DFT results

crystal	space group	system	functional	remark	result
Sn2Ge2Si3	Cm	Pb substituting for Si (site 4 of 6), 1 in 18	DFT (r2SCAN)	-	calculated occupied-unoccupied gap 0.000 eV
CaRuBN	No. 129	oxygen replacing nitrogen (ON), 1 out of 8	DFT (r2SCAN)	-	unit cell dimension a 3.594 angstrom; c 7.971 angstrom; mean distance between the dopant and the closest atom 1.408 angstrom; relative change in volume per atom -0.353 %
TiMoC	R3m	B substituting for C (site 2 of 2), 1 in 8	hybrid DFT (HSE06)	-	substitution energy 0.65 eV
TaPd2	No. 71	tin replacing tantalum (SnTa), 1 out of 9	DFT (r2SCAN)	-	density of electronic states g(E) within roughly 0.4 eV on either side of the Fermi level 0.539 states/eV per atom
Au2CuIn(100)	No. 139	4.2 Å slab	DFT (r2SCAN)	doubtful	work function φ 4.37 eV
TiVFeCo	No. 216	-	PBEsol+DMFT	-	largest local d moment surviving at long times in the paramagnet 0.715 μ_B; maximum equal-time d-shell moment 1.964 μ_B; m*/m_band 1.975
FrNiBr3	No. 194	neutral vacant bromine site (VBr), 30-atom supercell	DFT (PBEsol)	-	calculated widest gap in the density of states around EF 0.353 eV; calculated occupied-unoccupied gap 0.121 eV
Cs2IrCl4Br2(100)	No. 139	11.1 Å slab	hybrid DFT (HSE06)	doubtful: the cells may be in different spin or electronic states, so their differences needn't come from the stated change	ionization potential (IP) 7.09 eV
RhPt2	No. 139	neutral hydrogen at an interstitial site (H_i), Pt-rich limit, 27-atom supercell	TM	doubtful: it includes the strain energy of another functional's geometry	ΔEf 0.63 eV
MnCoO4(110)	No. 74	4.0 Å slab	DFT (LDA)	doubtful: it includes the strain energy of another functional's geometry	γ_surf 1.19 J/m2
CaBiO3	No. 15	neutral vacant bismuth site (VBi) (site 1 of 2), 40-site supercell, all Δμ = 0 relative to the elemental phases	MACE-MPA-0 (machine-learned potential)	-	ΔEf 4.92 eV
Pd3Rh4PtAg4	No. 8	-	BEEF-vdW	-	atomic volume 16.1 Å3/atom
La2Se3	P21/m	(010) surface, 10.6 Å film	HISS	-	EA 4.03 eV
Cu7BiO12	No. 204	neutral hydrogen at an interstitial site (H_i), 40-site supercell, all Δμ = 0 relative to the elemental phases	DFT (r2SCAN)	-	ΔEf -0.85 eV
columbium	No. 194	substitutional tantalum (TaNb) (16-fold site), 1 out of 36	DFT (PBEsol)	-	substitution energy 0.04 eV
La6In2N(111)	No. 225	11.6 Å slab	hybrid DFT (HSE06)	-	density of electronic states g(E) within roughly 0.2 eV on either side of the Fermi level 0.822 states/eV per atom
Ga3N2P	P31m	(10-10) surface, 10.2 Å film	DFT (r2SCAN)	-	ionization potential (IP) 5.81 eV
alpha-NbPd3	-	rhenium replacing niobium (ReNb), 1 out of 9	DFT (r2SCAN)	-	substitution energy 2.49 eV
Ag2SnTe3(100)	No. 36	6.7 Å slab	DFT (PBEsol)	-	γ_surf 0.20 J/m2
BeZn4S3Te2	R3m	(11-20) surface, 3.9 Å film	EV93	-	ionization potential (IP) 5.51 eV
Sr2PdNi3As4	No. 115	antimony replacing arsenic (SbAs) (site 3 of 3), x_Sb = 25%	mTASK	-	density of electronic states g(E) within roughly 0.4 eV on either side of the Fermi level 0.527 states/eV per atom
GaGe2Sb	No. 122	-	hybrid DFT (HSE06)	-	atomic volume 26.2 Å3/atom
BaNi2Ge	No. 166	-	DFT (LDA)	doubtful: it includes the strain energy of another functional's geometry	heat of formation -0.41 eV/atom
gallium monotelluride	No. 166	ultrathin sheet, 3-layer slab	DFT (LDA)	-	EA 4.39 eV
PtS2Cl2	No. 12	ultrathin sheet, 1L	HISS	-	calculated lowest direct bandgap 1.792 eV
HfZr2N	Immm	(010) surface, 10.9 Å film	DFT (PBEsol)	-	density of electronic states g(E) within roughly 0.2 eV on either side of the Fermi level 0.727 states/eV per atom
La2Rh4CuSn3	P-4m2	neutral Sn interstitial, 30-atom cell, from the pure elements	DFT (PBEsol)	-	ΔEf -0.07 eV
Zr3Ti2TaN6(010)	No. 12	9.4 Å slab	hybrid DFT (HSE06)	-	calculated energy band gap 0.00 eV
CaPt4Si2	P42/mnm	neutral Pt-on-Si antisite, 28-atom cell, from the pure elements	hybrid DFT (HSE06)	doubtful: it includes the strain energy of another functional's geometry	ΔEf 1.94 eV
La2AsTe(110)	No. 123	12.5 Å slab	HSE03	doubtful: it includes the strain energy of another functional's geometry	γ_surf 0.44 J/m2
HfTi2N(100)	No. 65	6.8 Å slab	DFT (r2SCAN)	-	density of electronic states g(E) within roughly 0.2 eV on either side of the Fermi level 1.009 states/eV per atom
Mn3Fe2Co2(11-20)	No. 166	4.8 Å slab	vdW-DF3-opt1	doubtful	density of electronic states g(E) within roughly 0.2 eV on either side of the Fermi level 1.645 states/eV per atom